According to LDA, a free-standing 2D crystal of PtPdS₄ (space group P2/m) (1 ML) has a calculated smallest valence-to-conduction band gap at the same k-point of 1.210 eV. According to PBE, a neutral Ti vacancy in Zr3TiN4 (space group Pmmm) (32-atom cell) has an average DOS within approximately ±0.4 eV of the Fermi level of 0.366 states/eV per atom.